DFT results

According to rev-vdW-DF2//r2SCAN+rVV10, the etch step (*O)SiF3 + FNO(g) → *ONO + SiF4(g) (FNO breaking the last Si-O back bond; once the site has reacted with 1 HF) on α-quartz SiO2(0001) with 9.7 geminal silanols per nm² (1.44 nm² cell) (remark: r2SCAN+rVV10 missed its lab check on barriers; a lower path may exist) has an activation barrier relative to the adsorbed reactants of 0.92 eV, a TS energy relative to isolated reactants of 0.67 eV, a reverse barrier from the adsorbed products of 0.77 eV and an overall activation energy (maximum energy rise from any state to any later state, desorption included) of 0.92 eV. According to HSE06-D3(BJ)//r2SCAN+rVV10, the reaction O-H* + TiCl4 → O-TiCl3* + HCl (first ligand exchange) on Ge(100)-(2×1), with one OH and one H on each dimer, and every OH on the same side of the row (1.28 nm² cell) (remark: r2SCAN+rVV10 missed its lab check on barriers) has an activation barrier relative to the adsorbed state of 0.70 eV, an E_TS relative to separated reactants of -0.59 eV, a reverse barrier from the adsorbed products of 0.40 eV and an overall activation energy, largest rise from any state to a later one, with desorption included of 0.70 eV.